{"formula": "Cs4CrTe4", "sg": "I-42m, tetragonal", "xc": "MACE-MPA-0+D3(BJ) (machine-learned potential)", "E_form [eV/atom]": -0.73}